- SnSi2Ge3 (P3m1): LAK D(E) averaged from about 0.4 eV below to about 0.4 eV above E$_F$ 0.031 states/eV per atom
- MgCdSe2 (I-42d), (110) surface, 17.0 Å film: GGA-PBEsol average nearest-neighbour interatomic distance 2.563 angstrom, distance between the top and bottom atomic planes of the slab 15.32 angstrom, minimum atomic pair distance r$_{min}$ 2.506 angstrom
- In$_3$O$_6$Sc (No. 146): GGA-PBEsol volume 12.4 Å³ per atom
- AsPRu (No. 31), (100) facet, 7.3 Å thin film: GGA-PBEsol workfunction 4.59 eV
- LiNaO$_4$ (No. 10): GGA-PBEsol bulk modulus B$_0$ 46 GPa
- O$_8$Ti$_3$Zr (No. 8): r²SCAN+rVV10 calculated maximum gap around the Fermi energy 2.709 eV, calculated E$_{gap}$ (HOMO-LUMO) 2.709 eV
- CHfNZr (No. 160), Pb at the Zr position, 6.25% Pb doping: GGA-PBE D(E) averaged from about 0.4 eV below to about 0.4 eV above E$_F$ 0.183 states/eV per atom
- Al$_2$Ga$_4$S$_3$Se$_3$, two-dimensional (2D) nanosheet: RPBE (remark: doubtful) average electron effective mass 0.53 m_0